Compound & System & Method & Remark & Result \\
\hline
bare amorphous HfO2 & Mo(CO)6 adsorbed, 1.19 nm² cell & optB88-vdW//r2SCAN+rVV10 & not checked against measurements; one patch of a glass that a learned potential made & molecular adsorption energy (negative if bound) -1.09 eV \\
W(110) with a (2×1) overlayer of 0.5 ML O in threefold hollow sites & reaction Ru(EtCp)2 → C14H17Ru* + H* (by C-H scission, on the surface's metal atoms; Ru(EtCp)2 = bis(ethylcyclopentadienyl)ruthenium), 1.13 nm² cell, gas at 10 Pa & transition-state theory on optB88-vdW//r2SCAN+rVV10 & r2SCAN+rVV10 missed its lab check on sticking probabilities & Arrhenius activation energy of the reaction from the adsorbed state at 250 °C 0.55 eV; log10[k(250 °C)/s⁻¹] for the adsorbed precursor state reacting 7.1; log10(k_−1/s⁻¹) for the reverse step at 250 °C 5.1; log10 of the reactive uptake coefficient at 250 °C -0.7 \\
clean TiN(100) surface & reaction [C4H9S]* + Y(MeCp)3 → MeCp* + [C4H9S]Y(MeCp)2 (Y(MeCp)3 = tris(methylcyclopentadienyl)yttrium) at a full inhibitor layer of butanethiol (bound by BuSH → C4H9S* + ½ H2; 5.6 per nm²), less one molecule per cell,, 1.78 nm² cell, gas at 10 Pa & transition-state theory on optB88-vdW//r2SCAN+rVV10 & not checked against measurements; from a constrained structure, not a true saddle; its electronic state is in doubt; the reference layer relaxed to a lower form; with estimated vibrations & Arrhenius activation energy of the reaction from the adsorbed state at 250 °C 4.44 eV; log10[k(250 °C)/s⁻¹] for the adsorbed precursor state reacting -30.8 \\
amorphous SiO2 surface with an OH density of 4.1 nm⁻² & reaction Ru(tmm)(CO)3 → Ru(tmm)(CO)2* + CO (Ru(tmm)(CO)3 = tricarbonyl(trimethylenemethane)ruthenium) at a full inhibitor layer of (dimethylamino)dimethyl(3,3,3-trifluoropropyl)silane (bound by SiMe2(C2H4CF3)(NMe2) + H* → SiC5H10F3* + C2H7N; 2.1 per nm²), less one molecule per cell,, 1.45 nm² cell, gas at 10 Pa & transition-state theory on rev-vdW-DF2//r2SCAN+rVV10 & not checked against measurements; one patch of a glass that a learned potential made; the slab has a lower form; with estimated vibrations & log10 of the net turnover frequency in s⁻¹ at 150 °C, neglecting competing reactions -17.3; log10 of the net turnover frequency in s⁻¹ at 250 °C, neglecting competing reactions -14.3; log10 of the net turnover frequency in s⁻¹ at 350 °C, neglecting competing reactions -12.3 \\